DFT results

Within DFT-r2SCAN, the point defect Mn_Ni (site 2 of 5) in tetragonal Ni12Sn3Sb [P4/mmm, tetragonal] (with 8.33% manganese) is found to have a density of states within about 0.4 eV of the Fermi level of 0.660 states/eV per atom, a spin polarisation near the Fermi level of 0.58 %, a net spin moment of the cell of 3.042 μB and a largest spin moment on one atom of 3.459 μB.

Within HSE12s, monoclinic Mn4PSb2As [Pm, monoclinic] is found to have a density of states within about 0.4 eV of the Fermi level of 0.381 states/eV per atom, a spin polarisation near the Fermi level of -17.63 % and a largest spin moment on one atom of 3.862 μB.

A neutral La interstitial in MgLa2Ge2 [P4/mbm] (30-atom cell) was studied in DFT-r2SCAN, where its density of states within about 0.4 eV of the Fermi level equals 0.407 states/eV per atom.

Within DFT-HSE06, the point defect Au_Nb in niobium gallium carbide MAX phase [P63/mmc, hexagonal] (1 of 16 replaced) is found to have a density of states within about 0.4 eV of the Fermi level of 0.318 states/eV per atom.

Within vdW-DF3-opt2, Y5AgIn4 [P4/mmm] is found to have a density of states within about 0.4 eV of the Fermi level of 0.742 states/eV per atom.

The neutral point defect V_Al (site 4 of 5) in tetragonal Sr2Al7Si [P-4m2, tetragonal] (supercell size: 40 atoms) was studied in DFT-HSE06, where its density of states within about 0.4 eV of the Fermi level equals 0.258 states/eV per atom.

In experiments on Fe3Pt (Pm-3m), the ordered moment is 2.7 μB (ordered fcc, for Fe). L12 Fe3Pt [Pm-3m, cubic] was studied in WC, where its density of states within about 0.4 eV of the Fermi level equals 1.206 states/eV per atom, its spin polarisation near the Fermi level equals -43.74 % and its largest spin moment on one atom equals 2.627 μB.

The neutral point defect V_Ru (11-fold site) in hexagonal YRu6P4 [P-6m2, hexagonal] (supercell size: 33 atoms) was studied in DFT-PBEsol, where its density of states within about 0.4 eV of the Fermi level equals 0.517 states/eV per atom.